Simulation summary

| Crystal | Symmetry | System | Functional | Remark | Result |
|---|---|---|---|---|---|
| AISe | #166 | - | WC | doubtful: the average over energy may be far from the value at the Fermi level itself, and can even change the other way | DOS within ~0.4 eV of E_F 0.360 states/eV per atom |
| Ta6AlGa | C2/m | 2 + 2 superlattice | r²SCAN | - | DOS within ~0.4 eV of E_F 0.514 states/eV per atom |
| AgTe2Y | #164 | - | B1WC | - | computed bandgap 1.31 eV |
| BaNi2S6Sr | #164 | periodic 2/2 multilayer | r2SCAN+rVV10 | - | computed bandgap 0.00 eV |
| AsBa2BiCu2 | #164 | periodic 2/2 multilayer | EV93 | - | DOS within ~0.4 eV of E_F 0.247 states/eV per atom |
| CeO4Sn | #123 | periodic 1/1 multilayer | MACE-MPA-0 (machine-learned potential) | - | heat of formation -2.52 eV/atom |
| CuSnU | #194 | - | GGA-PBEsol | - | heat of formation 0.00 eV/atom |
| Co2Fe3Mn3 | #25 | periodic 1/1 multilayer | GGA-PBEsol | - | ρ 9.381 g/cc; mean nearest-neighbor separation 2.387 Å; lattice parameter along the a axis 3.866 Å; lattice parameter b 4.886 Å; cell parameter along the c axis 4.219 Å; mean bond length at the Mn site for 12-fold coordination 2.416 Å |